First-principles data

PmSmTb2N4 (P2/m) by r2SCAN meta-GGA -> nearest-neighbour Tb–N distance 2.48 Å, nearest-neighbour Sm–N distance 2.52 Å, nearest-neighbour Pm–N distance 2.53 Å
triclinic C11H14ClN3O3S (P-1) by r2SCAN+rVV10 -> ΔHf -0.28 eV atom⁻¹
La2Mg2In3 (Cmcm) by r2SCAN meta-GGA -> reflectivity at 450 nm 54 %, reflectivity at 550 nm 59 %, reflectivity at 633 nm 59 %, reflectivity at 650 nm 58 %
monoclinic Rb2Tl2SnCl6 (C2/m) by HSE06 hybrid DFT -> calculated minimum direct energy gap 3.68 eV, calculated SOC-corrected band gap 3.34 eV, calculated smallest direct gap including spin–orbit coupling (SOC) 3.45 eV
hexagonal Zr3Ru3Ge2B (P-62m) by r2SCAN meta-GGA -> electron occupation of the 4d subshell per zirconium atom 3.0, Zr 4d-band center vs. EF (occupied states) -2.99 eV, electron occupation of the 4d subshell per ruthenium atom 7.3, Ru 4d-band center vs. EF (occupied states) -2.90 eV, electron occupation of the 4s subshell per germanium atom 1.3, Ge 4s-band center vs. EF (occupied states) -9.67 eV
rhombohedral LaPdPtZn (R3m) by r2SCAN meta-GGA -> reflectivity at 450 nm 49 %, reflectivity at 550 nm 40 %, reflectivity at 633 nm 58 %, reflectivity at 650 nm 59 %
orthorhombic YPd2Ge (Pnma) by r2SCAN meta-GGA -> reflectivity at 450 nm 45 %, reflectivity at 550 nm 53 %, reflectivity at 633 nm 54 %, reflectivity at 650 nm 54 %
tetragonal YSc2InO (P4/mmm) by r2SCAN meta-GGA -> average Bader charge of Y 1.39 e, average Bader charge of Sc 1.30 e, average Bader charge of In -2.37 e, average Bader charge of O -1.62 e
cubic ScCu4Al (F-43m) by r2SCAN meta-GGA -> DOS at EF 0.12 per eV per atom
monoclinic InTeCl (P2_1/c) by r2SCAN+rVV10 -> stiffness coefficient c11 27.6 GPa, stiffness coefficient c12 15.3 GPa, stiffness coefficient c13 5.5 GPa, stiffness coefficient c22 37.5 GPa, stiffness coefficient c23 12.0 GPa, stiffness coefficient c33 38.9 GPa
orthorhombic ZnFeSnO4 (Imma) by r2SCAN+U -> E(VB) − E(VB−1) in the spin channel of the valence-band maximum 0.00 eV
monoclinic RbNa3S2 (C2/m) by r2SCAN+rVV10 -> cell volume per atom 24.3 Å³/atom